DFT (r2SCAN) gives bulk diffusion of Mg in Cu (remark: this method missed its lab check) an activation energy of diffusion, Ea, with any defect formation energy included of 1.79 eV.
RPBE gives bulk diffusion of W in Ru (remark: the same calculation in r2SCAN missed its lab check) an activation energy of diffusion, Ea, with any defect formation energy included of 4.90 eV.
DFT (r2SCAN) predicts that grain-boundary diffusion of Co along the Σ11 (113)[1-10] symmetric tilt boundary of fcc Ir (remark: this method missed its lab check) has a total activation energy for diffusion along [1-10] of 2.76 eV, a total activation energy for diffusion along [33-2] of 3.87 eV, an activation energy difference relative to bulk diffusion, along the easiest direction of -1.31 eV and a segregation-corrected activation energy difference, Qgb + E_seg − Q_bulk (easiest direction) of -1.43 eV.
RPBE gives silver diffusion along the CSL heterointerface of Cu(111) and Ru(0001) (commensurate 13:12 supercell, rotated 16.1°, with Ru strained -2.7%/-2.7%) (remark: the same calculation in r2SCAN missed its lab check; an idealized interface) a total activation energy for diffusion along [-101] of 1.40 eV, a total activation energy for diffusion along [1-21] of 1.40 eV, an activation energy difference relative to bulk diffusion, along the easiest direction of -0.15 eV and a segregation-corrected activation energy difference, Qgb + E_seg − Q_bulk (easiest direction) of -0.24 eV.
DFT (r2SCAN) gives B diffusion along the Σ3 (110) twist grain boundary in bcc Mo (remark: this method missed its lab check) a total activation energy for diffusion along [1-12] of 1.68 eV, a total activation energy for diffusion along [1-1-1] of 1.93 eV, an activation energy difference relative to bulk diffusion, along the easiest direction of 0.40 eV and a segregation-corrected activation energy difference, Qgb + E_seg − Q_bulk (easiest direction) of -0.87 eV.
DFT (r2SCAN) gives bulk diffusion of Ir in Rh (remark: this method missed its lab check) an activation energy of diffusion, Ea, with any defect formation energy included of 4.07 eV.
RPBE gives Si diffusion along the Σ5(210)[001] STGB in fcc Al (remark: the same calculation in r2SCAN missed its lab check) a total activation energy for diffusion along [001] of 0.46 eV, a total activation energy for diffusion along [1-20] of 0.81 eV, an activation energy difference relative to bulk diffusion, along the easiest direction of -0.66 eV and a segregation-corrected activation energy difference, Qgb + E_seg − Q_bulk (easiest direction) of -0.94 eV.